{"compound": "TiTaN2", "space_group": "I41/amd", "system": "Nb migration by the interstitial mechanism, an ordered alloy", "method": "PBEsol on r²SCAN geometries", "remark": "not checked against measurements", "migration energy for three-dimensional diffusion [eV]": 1.82, "transition-state solution energy of Nb, highest saddle, vs. elemental bulk Nb [eV]": 10.42, "E_int − E_min, with E_int for the true interstitial and E_min for the lowest-energy form, on a host site [eV]": 0.83, "interstitial migration energy E_m along a path that never takes a substitutional site [eV]": 0.98}
{"compound": "cubic Sc2O3", "space_group": "Ia-3", "system": "diffusion of interstitial Ge, path: the lowest for long-range travel, charge 0", "method": "GGA-PBEsol", "remark": "not checked against measurements", "E_mig [eV]": 1.42, "migration volume ΔV_m = ∂E_m/∂P [Å³]": 4.9, "strain derivative of the migration barrier for biaxial strain in the (001) plane (tensile positive), minimum over orientations [meV/%]": -154, "strain derivative of the migration barrier for biaxial strain in the (001) plane (tensile positive), maximum over orientations [meV/%]": 77, "min. dE_m/dε over orientations (uniaxial stress ∥ [110], tensile ε > 0) [meV/%]": -58, "upper limit over orientations of the slope of hopping barrier versus tensile strain, uniaxial loading along [110] [meV/%]": 82}
{"compound": "TaN", "space_group": "P-6m2", "system": "diffusion of interstitial Mg", "method": "r²SCAN", "remark": "not checked against measurements", "barrier to migration parallel to the (001) plane [eV]": 3.10, "upper bound on the migration barrier for three-dimensional diffusion [eV]": 4.69, "transition-state solution energy of Mg, highest saddle, vs. elemental bulk Mg [eV]": 13.23}
{"compound": "ZrSi2", "space_group": "Cmcm", "system": "Re migration by the interstitial mechanism, axes c < a < b", "method": "optB86b-vdW on r²SCAN geometries", "remark": "not checked against measurements", "barrier to migration parallel to the (010) plane [eV]": 3.59, "upper bound on the migration barrier for three-dimensional diffusion [eV]": 6.09, "transition-state solution energy of Re, highest saddle, vs. elemental bulk Re [eV]": 4.39}
{"compound": "alpha-quartz GeO2", "space_group": "P3121", "system": "diffusion of interstitial Sn, path: the lowest for long-range travel along one line, charge +4", "method": "GGA-PBEsol", "remark": "depends on the cell's size; not checked against measurements", "E_mig [eV]": 0.86}
{"compound": "3C-SiC", "system": "diffusion of interstitial Zr, path: the lowest for long-range travel, charge +2", "method": "HSE", "remark": "a change of spin could lower the barrier; not checked against measurements", "E_mig [eV]": 1.75}
{"compound": "TiRu", "space_group": "Pm-3m", "system": "vacancy-mediated migration of Fe, substituting for Ti, as a complex with a vacant Ti site", "method": "optB86b-vdW on r²SCAN geometries", "remark": "not checked against measurements; an upper bound; activation energies built on it missed their lab check", "migration energy for three-dimensional diffusion [eV]": 2.58, "peak energy of the highest impurity–vacancy exchange step, measured from the most strongly bound impurity–vacancy pair [eV]": 2.32}
{"compound": "Al3Ru2", "space_group": "I4/mmm", "system": "vacancy-mediated migration of Ag, substituting for Ru, as a complex with a vacant Ru site", "method": "optB86b-vdW on r²SCAN geometries", "remark": "not checked against measurements; an upper bound; activation energies built on it missed their lab check", "barrier to migration parallel to the (001) plane [eV]": 3.22, "upper bound on the migration barrier for three-dimensional diffusion [eV]": 6.36, "peak energy of the highest impurity–vacancy exchange step, measured from the most strongly bound impurity–vacancy pair [eV]": 2.08}
{"compound": "HfC", "space_group": "Fm-3m", "system": "vacancy-mediated migration of Al, substituting for Hf, as a complex with a vacant Hf site", "method": "r²SCAN", "remark": "not checked against measurements; a lower path may be missing; activation energies built on it missed their lab check", "migration energy for three-dimensional diffusion [eV]": 5.02, "peak energy of the highest impurity–vacancy exchange step, measured from the most strongly bound impurity–vacancy pair [eV]": 3.54}
{"compound": "Ir", "space_group": "Fm-3m", "system": "Cd migration by the vacancy mechanism, on Ir's site, paired with a vacancy of Ir", "method": "RPBE on r²SCAN geometries", "remark": "not checked against measurements", "migration energy for three-dimensional diffusion [eV]": 2.39, "peak energy of the highest impurity–vacancy exchange step, measured from the most strongly bound impurity–vacancy pair [eV]": 0.76, "solute–vacancy binding energy (positive = attractive) [eV]": 0.26}
{"compound": "diffusion of the pair of substitutional Ru and a vacancy on Al sites in bulk CsCl-type IrAl", "method": "GGA-PBEsol", "remark": "not checked against measurements", "E_mig [eV]": 3.77}
{"compound": "diffusion of the O self-interstitial along the Σ13 (510)[001] symmetric tilt grain boundary in rock-salt MgO", "system": "charge state of the defect: -2", "method": "GGA-PBEsol", "remark": "the same calculation in r2SCAN missed its lab check; no finite-size charge correction; a carrier is delocalized, so it depends on the cell's size; not relaxed in its magnetic state; may depend on the cell's width", "activation energy for migration along [1-50] [eV]": 4.71, "lowest activation energy for migration along the boundary minus that in the bulk [eV]": 0.12}
{"compound": "bcc Nb", "system": "diffusion of Nb-site Cr via Nb vacancies, path: the lowest for long-range travel", "method": "r²SCAN", "remark": "an unconfirmed saddle", "E_mig [eV]": 0.84}
{"compound": "AlTiN2", "space_group": "I41/amd", "system": "diffusion of interstitial Fe, alloy with ordered site occupancies", "method": "r²SCAN", "remark": "not checked against measurements", "E_m along [100] [eV]": 0.92, "migration energy for three-dimensional diffusion [eV]": 1.11, "transition-state solution energy of Fe, highest saddle, vs. elemental bulk Fe [eV]": 8.32}
{"compound": "IrO2", "space_group": "P42/mnm", "system": "diffusion of interstitial Mg", "method": "optB86b-vdW on r²SCAN geometries", "remark": "not checked against measurements; a structure wasn't relaxed in its final electronic state; too small to resolve in some methods", "E_m along [001] [eV]": 0.05, "migration energy for three-dimensional diffusion [eV]": 2.02}
{"compound": "V2N", "space_group": "P-31m", "system": "vacancy-mediated migration of Si, substituting for V, as a complex with a vacant V site", "method": "RPBE on r²SCAN geometries", "remark": "not checked against measurements; activation energies built on it missed their lab check", "E_m along [001] [eV]": 2.57, "upper bound on the migration barrier for three-dimensional diffusion [eV]": 2.68, "peak energy of the highest impurity–vacancy exchange step, measured from the most strongly bound impurity–vacancy pair [eV]": 2.41}